Computed values

Q: What does LDA give for Sr2Au6In (space group #225) (remark: doubtful: it includes the strain energy of another functional's geometry)?
A: The heat of formation is -0.46 eV atom⁻¹.

Q: What does GGA-PBEsol give for ZnInAsS (space group #160)?
A: The volumetric mass density is 4.977 g cm⁻³, the average nearest-neighbor distance is 2.458 angstrom, the length of lattice vector a is 4.091 angstrom, the c lattice constant is 19.83 angstrom and the mean bond length between the Zn site and its 4 nearest neighbours is 2.451 angstrom.

Q: What does HSE06 give for BaSbO3 (space group #221) (pressurized to 2 GPa)?
A: The average DOS within approximately ±0.2 eV of the Fermi level is 0.115 states/eV per atom.

Q: What does r²SCAN give for PdZn4 (space group #71) (in the PdCu4 lattice)?
A: The average DOS within approximately ±0.2 eV of the Fermi level is 0.257 states/eV per atom, the GH is 54.62 GPa, the Young's modulus (Voigt–Reuss–Hill average) is 151.6 GPa, the ν_VRH is 0.388, the speed of sound (longitudinal, polycrystalline) is 5.453 km/s and the aggregate shear-wave velocity VS is 2.336 km/s.

Task: estimate the EAM (force field) result for TaCoPtAl (space group #216).
Answer: V/N 15.3 Å3/atom

Task: estimate the MACE-MPA-0 (machine-learned potential) result for Fe3Co2Pd (space group #164).
Answer: GH 67.47 GPa, Young's modulus (Voigt–Reuss–Hill average) 181.0 GPa, elastic constant C11 317.7 GPa, elastic constant C12 142.4 GPa, elastic constant C13 112.2 GPa and elastic constant C33 342.6 GPa

Task: estimate the GGA-PBEsol result for Au15AgSn4 (space group #123) (in the Pd15AgSn4 lattice).
Answer: average nearest-neighbor distance 2.788 angstrom and mean bond length between the Au site and its 12 nearest neighbours 2.803 angstrom

Task: estimate the LDA result for AgPt (space group #123) (remark: doubtful: it includes the strain energy of another functional's geometry).
Answer: heat of formation 0.08 eV atom⁻¹